Calculated properties

[DFT (r2SCAN)] ZnPdRhCo (F-43m): net magnetization = 0.00 μB per atom
[hybrid DFT (HSE06)] TiZr3Ba4O12 (Amm2): net magnetization = 0.00 μB per atom
[DFT-PBE] PtPd2Cs6 (P-6): net magnetization = 0.00 μB per atom
[DFT (r2SCAN)] BPO4 (F-43m): net magnetization = 0.00 μB per atom
[DFT (r2SCAN)] Sn2InK (I-42d): net magnetization = 0.00 μB per atom
[r²SCAN+rVV10] SnEu2PbTe4 (P4/mmm): net magnetization = 0.00 μB per atom
[DFT (r2SCAN)] KGdPt6B2 (P6/mmm): net magnetization = 0.72 μB per atom
[DFT (r2SCAN)] Pb2TlF5 (I4/mcm): net magnetization = 0.00 μB per atom